Within optB88-vdW//rev-vdW-DF2, the reaction NH3* → NH2* + H* on Ru(0001) precovered with 1.3 hfac per nm² (1.59 nm² cell, hfac: hexafluoroacetylacetonate) (remark: the same calculation in rev-vdW-DF2 missed its lab check on clean surfaces' barriers; any barrier to entering the layer is left out) is found to have a transition-state energy referenced to the vapour-phase reactant of -0.07 eV.